Calculated properties

According to HSE06, an N dangling bond (backed by three Ga) with added H near the interface of Al2O3 on Al0.25Ga0.75N(0001) (d = 1.2 Å into Al$_{0.25}$Ga$_{0.75}$N, interface 2: N-polar Al$_{0.25}$Ga$_{0.75}$N(000$\bar{1}$)/Al$_{2}$O$_{3}$) (remark: one site in one model; a lower structure may be missing; not checked against measurements) has an energy gain on capture of a free H atom (positive if bound) without change of the charge state 0 of 4.82 eV, a binding energy (BE) relative to gas-phase atomic H (E$_{F}$ − E$_{VBM}$ = 0 in Al$_{0.25}$Ga$_{0.75}$N, positive means bound) of 4.82 eV, an E$_{b}$ vs. free H atom (E$_{F}$ = E$_{v}$ + E$_{g}$/2 in Al$_{0.25}$Ga$_{0.75}$N, > 0 if bound) of 4.49 eV and an E$_{bind}$(H) (isolated-atom reference, exothermic positive, E$_{F}$ = E$_{CBM}$ of Al$_{0.25}$Ga$_{0.75}$N) of 2.63 eV.
At the HSE06 level, an N dangling bond (back-bonded to two Si atoms) with added H near the Si$_{3}$N$_{4}$/Si(001) interface (within non-crystalline Si$_{3}$N$_{4}$, 0.6 Å from interface no. 2) (remark: one site in one model; a lower structure may be missing; not checked against measurements) shows a H binding energy with respect to the isolated atom, Fermi energy at the valence-band edge of Si (positive if binding is favourable) of 3.90 eV, a binding energy E$_{b}$ with respect to a free H atom (E$_{F}$ at Si mid-gap, E$_{b}$ > 0 if bound) of 3.34 eV and an energy gained on binding a free hydrogen atom when the Fermi level lies at the conduction band minimum of silicon of 2.77 eV.
At the HSE06 level, an O vacancy–H complex near the amorphous Al$_{2}$O$_{3}$/bixbyite In$_{2}$O$_{3}$(001) interface (within non-crystalline Al$_{2}$O$_{3}$, 0.1 Å from interface no. 1) (remark: one site in one model; includes a wider rearrangement of the stack; the passivant doesn't stay bonded at the defect; not checked against measurements) shows an energy gain on capture of a free H atom (positive if bound) without change of the charge state +1 of 3.22 eV.
At the HSE06 level, an N dangling bond (back-bonded to two Si atoms) with added H near the Si$_{2}$N$_{2}$O/Si(001) interface (within non-crystalline Si$_{2}$N$_{2}$O, 3.2 Å from interface no. 2) (remark: one site in one model; a lower structure may be missing; not checked against measurements) shows an energy gain on capture of a free H atom (positive if bound) without change of the charge state 0 of 5.13 eV, a H binding energy with respect to the isolated atom, Fermi energy at the valence-band edge of Si (positive if binding is favourable) of 5.02 eV, a binding energy E$_{b}$ with respect to a free H atom (E$_{F}$ at Si mid-gap, E$_{b}$ > 0 if bound) of 4.46 eV and an energy gained on binding a free hydrogen atom when the Fermi level lies at the conduction band minimum of silicon of 3.90 eV.
According to HISS, an O vacancy with added H near the interface of HfO2/SiO2 on Si0.75Ge0.25(001) strained to Si (at a depth of 0.1 Å in a-SiO$_{2}$ from interface 1, its boundary with the upper Si$_{0.75}$Ge$_{0.25}$(001) surface) (remark: one site in one model; not checked against measurements) has an energy gain on capture of a free H atom (positive if bound) without change of the charge state 0 of 1.38 eV, an energy gain on capture of a free H atom (positive if bound) without change of the charge state -1 of 3.66 eV, a binding energy (BE) relative to gas-phase atomic H (E$_{F}$ − E$_{VBM}$ = 0 in Si$_{0.75}$Ge$_{0.25}$, positive means bound) of 2.15 eV, an E$_{b}$ vs. free H atom (E$_{F}$ = E$_{v}$ + E$_{g}$/2 in Si$_{0.75}$Ge$_{0.25}$, > 0 if bound) of 1.56 eV and an E$_{bind}$(H) (isolated-atom reference, exothermic positive, E$_{F}$ = E$_{CBM}$ of Si$_{0.75}$Ge$_{0.25}$) of 1.67 eV.
At the HSE06 level, O vacancy with added H near the amorphous Al$_{2}$O$_{3}$/amorphous InGaZnO$_{4}$ interface (within non-crystalline Al$_{2}$O$_{3}$, 1.2 Å from interface no. 1) (remark: one site in one model; includes a wider rearrangement of the stack; a lower structure may be missing; the passivant doesn't stay bonded at the defect; not checked against measurements) shows an energy gain on capture of a free H atom (positive if bound) without change of the charge state +2 of 1.48 eV, a dissociation energy for release of a free H atom, E$_{F}$ = E$_{VBM}$ of a-InGaZnO$_{4}$ of 5.73 eV, a binding energy with respect to atomic H (positive = exothermic binding) at E$_{F}$ = E$_{V}$ + E$_{g}$/2 of amorphous InGaZnO$_{4}$ of 4.42 eV and a dissociation energy for release of a free H atom, E$_{F}$ = E$_{CBM}$ of a-InGaZnO$_{4}$ of 3.10 eV.
At the r2SCAN level, Si_In with added H near the a-HfO$_{2}$/a-In$_{3}$GaZn$_{2}$O$_{8}$ interface (within non-crystalline In$_{3}$GaZn$_{2}$O$_{8}$, 3.3 Å from interface no. 1) (remark: one site in one model; not checked against measurements) shows a dissociation energy for release of a free H atom, E$_{F}$ = E$_{VBM}$ of a-In$_{3}$GaZn$_{2}$O$_{8}$ of 4.18 eV, a binding energy with respect to atomic H (positive = exothermic binding) at E$_{F}$ = E$_{V}$ + E$_{g}$/2 of amorphous In$_{3}$GaZn$_{2}$O$_{8}$ of 3.59 eV and a dissociation energy for release of a free H atom, E$_{F}$ = E$_{CBM}$ of a-In$_{3}$GaZn$_{2}$O$_{8}$ of 3.00 eV.
At the HISS level, an O dangling bond (backed by one Si) with added H near the interface of SiO2 on the polar faces of 4H-SiC (3.3 Å into the amorphous SiO2 from interface 1, the Si face, (0001), of 4H-SiC against SiO2) (remark: one site in one model; a lower structure may be missing; the same calculation in HSE06 missed its lab check) shows an energy gain on capture of a free H atom (positive if bound) without change of the charge state 0 of 5.58 eV, a H binding energy E$_{B}$ w.r.t. the free atom in the p-type limit (E$_{F}$ at the VBM of 4H-SiC, positive means bound) of 5.58 eV, a binding energy relative to an isolated H atom with the Fermi level at midgap of 4H-SiC (positive = bound) of 5.28 eV and a H removal energy referenced to the free atom at E$_{F}$ = E$_{v}$ + E$_{g}$ of 4H-SiC (positive if bound) of 3.44 eV.
At the HSE06 level, a Ge dangling bond (backed by three O) with added H near the interface of nitrided GeO2 on Ge(001) (within non-crystalline GeO$_{2}$, 5.1 Å from interface no. 1) (remark: one site in one model; a lower structure may be missing; not checked against measurements) shows an energy gain on capture of a free H atom (positive if bound) without change of the charge state 0 of 3.58 eV and an energy gained on binding a free hydrogen atom when the Fermi level lies at the conduction band minimum of germanium of 3.34 eV.
According to r2SCAN, a vacant Ga site with added H near the interface between amorphous SiO$_{2}$ and the amorphous InGaZnO$_{4}$ beneath it (within non-crystalline InGaZnO$_{4}$, 2.6 Å from interface no. 1) (remark: one site in one model; the defect moves or rebonds away from this site; includes a wider rearrangement of the stack; an unsure charge correction; not checked against measurements) has an energy gain on capture of a free H atom (positive if bound) without change of the charge state +3 of 5.27 eV.
At the HSE06 level, a Si dangling bond (backed by two N and one O) with added H near the interface of Si4O5N2 on Si(001) (within non-crystalline Si$_{4}$O$_{5}$N$_{2}$, 1.9 Å from interface no. 1) (remark: one site in one model; a lower structure may be missing; not checked against measurements) shows an energy gain on capture of a free H atom (positive if bound) without change of the charge state 0 of 4.09 eV, a H binding energy with respect to the isolated atom, Fermi energy at the valence-band edge of Si (positive if binding is favourable) of 2.96 eV, a binding energy E$_{b}$ with respect to a free H atom (E$_{F}$ at Si mid-gap, E$_{b}$ > 0 if bound) of 3.52 eV and an energy gained on binding a free hydrogen atom when the Fermi level lies at the conduction band minimum of silicon of 4.08 eV.
At the r2SCAN level, a Si dangling bond (backed by three Si, a model of the Pb1 centre) with added H near the interface of nitrided SiO2 on Si(001) (0.6 Å into the Si from interface 2) (remark: one site in one model; a lower structure may be missing; the same calculation in HSE06 missed its lab check) shows an energy gain on capture of a free H atom (positive if bound) without change of the charge state 0 of 3.52 eV, a H binding energy with respect to the isolated atom, Fermi energy at the valence-band edge of Si (positive if binding is favourable) of 3.52 eV, a binding energy E$_{b}$ with respect to a free H atom (E$_{F}$ at Si mid-gap, E$_{b}$ > 0 if bound) of 3.52 eV and an energy gained on binding a free hydrogen atom when the Fermi level lies at the conduction band minimum of silicon of 3.38 eV.
At the HSE06 level, W_In with added H near the a-Al$_{2}$O$_{3}$/a-In$_{3}$GaZn$_{2}$O$_{8}$ interface (within non-crystalline In$_{3}$GaZn$_{2}$O$_{8}$, 2.5 Å from interface no. 1) (remark: one site in one model; includes a wider rearrangement of the stack; its depth differs with its charge; not checked against measurements) shows a dissociation energy for release of a free H atom, E$_{F}$ = E$_{VBM}$ of a-In$_{3}$GaZn$_{2}$O$_{8}$ of 5.93 eV, a binding energy with respect to atomic H (positive = exothermic binding) at E$_{F}$ = E$_{V}$ + E$_{g}$/2 of amorphous In$_{3}$GaZn$_{2}$O$_{8}$ of 4.79 eV and a dissociation energy for release of a free H atom, E$_{F}$ = E$_{CBM}$ of a-In$_{3}$GaZn$_{2}$O$_{8}$ of 3.66 eV.
According to HISS, Sn_In with added H near the a-HfO$_{2}$/a-In$_{2}$O$_{3}$ interface (within non-crystalline In$_{2}$O$_{3}$, 3.0 Å from interface no. 1) (remark: one site in one model; not checked against measurements) has a dissociation energy for release of a free H atom, E$_{F}$ = E$_{CBM}$ of a-In$_{2}$O$_{3}$ of 3.29 eV.
At the HSE06 level, an O vacancy near the HfO$_{2}$-on-Si(001) interface after H addition to the defect (0.3 Å into the amorphous HfO2 from interface 1, the upper (001) face of Si against HfO2) (remark: one site in one model; the defect moves or rebonds away from this site; a nearby site is lower; the passivant doesn't stay bonded at the defect; includes a wider rearrangement of the stack; not checked against measurements) shows a H binding energy with respect to the isolated atom, Fermi energy at the valence-band edge of Si (positive if binding is favourable) of 4.80 eV and a binding energy E$_{b}$ with respect to a free H atom (E$_{F}$ at Si mid-gap, E$_{b}$ > 0 if bound) of 3.11 eV.
According to r²SCAN+rVV10, Cl on S's site with added H near the interface of amorphous HfO2 on monolayer MoS2 (1.3 Å from interface 1 in monolayer MoS$_{2}$) (remark: one site in one model; includes a wider rearrangement of the stack; a broken-symmetry spin state; its depth differs with its charge; not checked against measurements) has an energy gain on capture of a free H atom (positive if bound) without change of the charge state -2 of 1.56 eV and a binding energy (positive if bound) relative to a free H atom (Fermi level at the CBM of monolayer MoS2) of 2.16 eV.
At the HISS level, an O vacancy with added H near the interface of amorphous HfO2 on amorphous InGaZn4O7 (6.7 Å into the amorphous InGaZn4O7 from interface 1) (remark: one site in one model; a lower structure may be missing; the passivant doesn't stay bonded at the defect; includes a wider rearrangement of the stack; its depth differs with its charge; not checked against measurements) shows a dissociation energy for release of a free H atom, E$_{F}$ = E$_{VBM}$ of a-InGaZn$_{4}$O$_{7}$ of 5.67 eV and a binding energy with respect to atomic H (positive = exothermic binding) at E$_{F}$ = E$_{V}$ + E$_{g}$/2 of amorphous InGaZn$_{4}$O$_{7}$ of 3.98 eV.
According to HSE06, O vacancy with added H near the amorphous HfO$_{2}$/amorphous InGaZnO$_{4}$ interface (within non-crystalline InGaZnO$_{4}$, 2.4 Å from interface no. 1) (remark: one site in one model; includes a wider rearrangement of the stack; a lower structure may be missing; the passivant doesn't stay bonded at the defect; its depth differs with its charge; not checked against measurements) has a dissociation energy for release of a free H atom, E$_{F}$ = E$_{VBM}$ of a-InGaZnO$_{4}$ of 5.80 eV, a binding energy with respect to atomic H (positive = exothermic binding) at E$_{F}$ = E$_{V}$ + E$_{g}$/2 of amorphous InGaZnO$_{4}$ of 4.48 eV and a dissociation energy for release of a free H atom, E$_{F}$ = E$_{CBM}$ of a-InGaZnO$_{4}$ of 3.17 eV.
At the r2SCAN level, an N dangling bond (backed by three Ga) with added H near the interface of SiO2 on the polar faces of Al0.25Ga0.75N (d = 1.1 Å into Al$_{0.25}$Ga$_{0.75}$N, interface 2: N-polar Al$_{0.25}$Ga$_{0.75}$N(000$\bar{1}$)/SiO$_{2}$) (remark: one site in one model; a lower structure may be missing; not checked against measurements) shows an energy gain on capture of a free H atom (positive if bound) without change of the charge state 0 of 4.57 eV, a binding energy (BE) relative to gas-phase atomic H (E$_{F}$ − E$_{VBM}$ = 0 in Al$_{0.25}$Ga$_{0.75}$N, positive means bound) of 4.57 eV, an E$_{b}$ vs. free H atom (E$_{F}$ = E$_{v}$ + E$_{g}$/2 in Al$_{0.25}$Ga$_{0.75}$N, > 0 if bound) of 4.57 eV and an E$_{bind}$(H) (isolated-atom reference, exothermic positive, E$_{F}$ = E$_{CBM}$ of Al$_{0.25}$Ga$_{0.75}$N) of 3.16 eV.
According to HSE06, O vacancy with added H near the amorphous Al$_{2}$O$_{3}$/amorphous InGa$_{3}$Zn$_{2}$O$_{8}$ interface (within non-crystalline Al$_{2}$O$_{3}$, 1.2 Å from interface no. 1) (remark: one site in one model; includes a wider rearrangement of the stack; not checked against measurements) has an energy gain on capture of a free H atom (positive if bound) without change of the charge state +1 of 3.39 eV.
According to HSE06, an extra H atom at the dangling bond of a Si atom bound to three C atoms in the vicinity of the Al$_{2}$O$_{3}$/4H-SiC(0001) interface (0.9 Å deep in 4H-SiC, interface 1, Si-face (0001) 4H-SiC/Al$_{2}$O$_{3}$) (remark: one site in one model; a lower structure may be missing; this method missed its lab check) has an energy gain on capture of a free H atom (positive if bound) without change of the charge state 0 of 3.74 eV, a H binding energy E$_{B}$ w.r.t. the free atom in the p-type limit (E$_{F}$ at the VBM of 4H-SiC, positive means bound) of 2.08 eV, a binding energy relative to an isolated H atom with the Fermi level at midgap of 4H-SiC (positive = bound) of 3.65 eV and a H removal energy referenced to the free atom at E$_{F}$ = E$_{v}$ + E$_{g}$ of 4H-SiC (positive if bound) of 3.12 eV.
At the HISS level, an O vacancy with added H near the interface of orthorhombic Hf0.5Zr0.5O2(100) on amorphous SiO2 (0.7 Å from interface 1, on the orthorhombic Hf$_{0.5}$Zr$_{0.5}$O$_{2}$ side) (remark: one site in one model; not checked against measurements) shows an energy gain on capture of a free H atom (positive if bound) without change of the charge state +1 of 3.71 eV, an energy gain on capture of a free H atom (positive if bound) without change of the charge state 0 of 3.40 eV and a binding energy (positive if bound) relative to a free H atom (Fermi level at the CBM of orthorhombic Hf0.5Zr0.5O2) of 3.40 eV.
According to HSE06, an O dangling bond (backed by one Si) with added H near the interface of SiO2 on Si0.75Ge0.25(110) strained to Si (within non-crystalline SiO$_{2}$, 5.8 Å from interface no. 1) (remark: one site in one model; a lower structure may be missing; this method missed its lab check) has an energy gain on capture of a free H atom (positive if bound) without change of the charge state 0 of 5.47 eV, a binding energy (BE) relative to gas-phase atomic H (E$_{F}$ − E$_{VBM}$ = 0 in Si$_{0.75}$Ge$_{0.25}$, positive means bound) of 4.78 eV, an E$_{b}$ vs. free H atom (E$_{F}$ = E$_{v}$ + E$_{g}$/2 in Si$_{0.75}$Ge$_{0.25}$, > 0 if bound) of 4.33 eV and an E$_{bind}$(H) (isolated-atom reference, exothermic positive, E$_{F}$ = E$_{CBM}$ of Si$_{0.75}$Ge$_{0.25}$) of 3.88 eV.
At the r2SCAN level, an O vacancy with added H near the interface of amorphous Al2O3 on β-Ga2O3(-201) (1.1 Å into the amorphous Al2O3 from interface 1) (remark: one site in one model; not checked against measurements) shows an energy gain on capture of a free H atom (positive if bound) without change of the charge state +1 of 3.83 eV and a binding energy (positive if bound) relative to a free H atom (Fermi level at the CBM of β-Ga2O3) of 3.33 eV.
At the r2SCAN level, W_Ga with added H near the a-HfO$_{2}$/a-InGa$_{3}$Zn$_{2}$O$_{8}$ interface (within non-crystalline InGa$_{3}$Zn$_{2}$O$_{8}$, 5.8 Å from interface no. 1) (remark: one site in one model; includes a wider rearrangement of the stack; not checked against measurements) shows an energy gain on capture of a free H atom (positive if bound) without change of the charge state +3 of 2.65 eV, a dissociation energy for release of a free H atom, E$_{F}$ = E$_{VBM}$ of a-InGa$_{3}$Zn$_{2}$O$_{8}$ of 4.62 eV, a binding energy with respect to atomic H (positive = exothermic binding) at E$_{F}$ = E$_{V}$ + E$_{g}$/2 of amorphous InGa$_{3}$Zn$_{2}$O$_{8}$ of 3.77 eV and a dissociation energy for release of a free H atom, E$_{F}$ = E$_{CBM}$ of a-InGa$_{3}$Zn$_{2}$O$_{8}$ of 2.92 eV.
At the HISS level, O on As's site with added H near the interface of Al2O3 on As-terminated In0.5Ga0.5As(001) (d = 4.4 Å into In$_{0.5}$Ga$_{0.5}$As, interface 1: upper As-term. In$_{0.5}$Ga$_{0.5}$As(001)/Al$_{2}$O$_{3}$) (remark: one site in one model; includes a wider rearrangement of the stack; not checked against measurements) shows an E$_{bind}$(H) (isolated-atom reference, exothermic positive, E$_{F}$ = E$_{CBM}$ of In$_{0.5}$Ga$_{0.5}$As) of 2.57 eV.
At the r2SCAN level, an N vacancy with added H near the interface of pseudomorphic Al0.25Ga0.75N on GaN(0001) (d = 1.6 Å into GaN, interface 1: Ga-polar GaN(0001)/Al$_{0.25}$Ga$_{0.75}$N) (remark: one site in one model; the passivant doesn't stay bonded at the defect; not checked against measurements) shows an energy gain on capture of a free H atom (positive if bound) without change of the charge state +2 of 3.38 eV, a binding energy (BE) relative to gas-phase atomic H (E$_{F}$ − E$_{VBM}$ = 0 in GaN, positive means bound) of 3.26 eV and an E$_{b}$ vs. free H atom (E$_{F}$ = E$_{v}$ + E$_{g}$/2 in GaN, > 0 if bound) of 2.08 eV.
According to HISS, an N dangling bond (backed by two Si) with added H near the interface of SiO2 on Si3N4 (model 2) (within non-crystalline Si$_{3}$N$_{4}$, 0.9 Å from interface no. 2) (remark: one site in one model; a lower structure may be missing; not checked against measurements) has an energy gain on capture of a free H atom (positive if bound) without change of the charge state 0 of 4.96 eV, a dissociation energy for release of a free H atom, E$_{F}$ = E$_{VBM}$ of a-Si$_{3}$N$_{4}$ of 4.96 eV, a binding energy with respect to atomic H (positive = exothermic binding) at E$_{F}$ = E$_{V}$ + E$_{g}$/2 of amorphous Si$_{3}$N$_{4}$ of 3.89 eV and a dissociation energy for release of a free H atom, E$_{F}$ = E$_{CBM}$ of a-Si$_{3}$N$_{4}$ of 1.26 eV.
At the HSE06+D3(BJ) level, an O vacancy with added H near the interface of amorphous HfO2 on monolayer WSe2 (within non-crystalline HfO$_{2}$, 2.0 Å from interface no. 1) (remark: one site in one model; the defect moves or rebonds away from this site; includes a wider rearrangement of the stack; a lower structure may be missing; the passivant doesn't stay bonded at the defect; a nearby site is lower; a lower state of another sort isn't counted; an unsure charge correction; not checked against measurements) shows a binding energy (positive if bound) relative to a free H atom (Fermi level at the VBM of monolayer WSe2) of 3.48 eV and a binding energy (positive if bound) relative to a free H atom (Fermi level at mid-gap of monolayer WSe2) of 2.60 eV.